compound; symmetry; case; method; remark; formation energy [eV]
hexagonal GaPt2Mg; P63/mmc; neutral Mg monovacancy, 32-atom supercell, elemental reference states; PET-OMat-S (machine-learned potential); -; 2.9
monoclinic Ti6N5; C2/m; neutral N self-interstitial, 33-atom cell, N-rich growth conditions; hybrid DFT (HSE06); doubtful: it includes the strain energy of another functional's geometry; -2.4
trigonal Bi2PdZr6; P31m; neutral Zr monovacancy (13-fold site), 27-atom supercell, elemental reference states; PET-OMAD-S (machine-learned potential); -; 2.3
trigonal Hf5SSe9; P3m1; neutral Se monovacancy (site 3 of 9), 45-atom supercell, elemental reference states; MACE-MPA-0+D3(BJ) (machine-learned potential); -; 3.2
trigonal Si3CGe2; P3m1; neutral Ge self-interstitial, 24-atom supercell, elemental reference states; rSCAN; doubtful: it includes the strain energy of another functional's geometry; 1.1
monoclinic BiTe2; C2/m; neutral antisite Bi on the Te sublattice (site 4 of 4), 36-atom cell, Te-rich growth conditions; MACE-MPA-0+D3(BJ) (machine-learned potential); -; 0.7
monoclinic Pt2TaSSe5; Cm; neutral Pt monovacancy (next to 1 S and 5 Se), 36-atom supercell, elemental reference states; BEEF-vdW; doubtful: it includes the strain energy of another functional's geometry; 0.9
YZrMo4; F-43m; neutral Y vacancy, 24-atom cell, from the pure elements; DFT (r2SCAN); -; 4.9
orthorhombic Zn3AuIr2; Cmmm; neutral antisite Zn on the Ir sublattice, 24-atom supercell, elemental reference states; hybrid DFT (HSE06); doubtful: it includes the strain energy of another functional's geometry; 0.7
monoclinic Nb7TaAsP7; P2; neutral Nb monovacancy (site 1 of 5), 32-atom supercell, elemental reference states; hybrid DFT (HSE06); doubtful: it includes the strain energy of another functional's geometry; 5.3
monoclinic SbSe; C2/m; neutral Se self-interstitial, 36-atom cell, Sb-rich growth conditions; r²SCAN+D4; doubtful: it includes the strain energy of another functional's geometry; 0.9
tetragonal BiIn4Te3; I4/mmm; neutral In monovacancy (next to 1 Bi and 5 Te), 32-atom supercell, elemental reference states; AM05; doubtful: it includes the strain energy of another functional's geometry; 0.8
Ta3Nb2C5; Immm; neutral Ta vacancy (site 1 of 2), 50-atom cell, from the pure elements; SevenNet-l3i5 (machine-learned potential); -; 4.0
Zr2Cu2Ga3; P21/m; neutral Ga interstitial, 28-atom cell, from the pure elements; hybrid DFT (HSE06); doubtful: it includes the strain energy of another functional's geometry; 1.2
tetragonal SnGa3Ir4Ca2; P-4m2; neutral Ir monovacancy (site 1 of 3), 30-atom supercell, elemental reference states; DFT (PBEsol); -; 1.0
triclinic TlGeF2Br; P-1; neutral Tl monovacancy, 30-atom supercell, elemental reference states; rVV10; doubtful: this method may have relaxed the cell to another structure than the given one; 2.6
triclinic Cr2Ti6C3N5; P1; neutral C monovacancy (site 2 of 3), 32-atom supercell, elemental reference states; DFT-LDA; doubtful: it includes the strain energy of another functional's geometry; 1.0
rhombohedral WV3Ta2; R-3m; neutral antisite Ta on the vanadium sublattice, 24-atom supercell, elemental reference states; hybrid DFT (HSE06); doubtful: it includes the strain energy of another functional's geometry; 0.5
trigonal RbGeSbBr6; P312; neutral Li interstitial, 27-atom supercell, elemental reference states; r²SCAN+D3(BJ)-ATM; doubtful: the cell's symmetry or starting geometry may have kept it from a lower structure; -0.9
rhombohedral AlCr3Hf2; R-3m; neutral antisite Al on the Hf sublattice, 24-atom supercell, elemental reference states; rMS-RPBEl; doubtful: it includes the strain energy of another functional's geometry; 0.4
ZrTiSe3Te; P3m1; neutral Te vacancy, 54-atom cell, from the pure elements; DFT-LDA; doubtful: it includes the strain energy of another functional's geometry; 2.1
trigonal Al8HfSc3; P3m1; neutral Sc monovacancy (next to 12 Al, 1 Hf and 3 Sc), 36-atom supercell, elemental reference states; SevenNet-0 (machine-learned potential); -; 2.6
monoclinic In5NP4; Cm; neutral P monovacancy (site 3 of 4), 30-atom supercell, elemental reference states; DFT-LDA; doubtful: it includes the strain energy of another functional's geometry; 2.3
tetragonal NiPt3Ca2Ge4; P-4m2; neutral Ge monovacancy (site 2 of 3), 30-atom supercell, elemental reference states; DFT (r2SCAN); doubtful; 1.0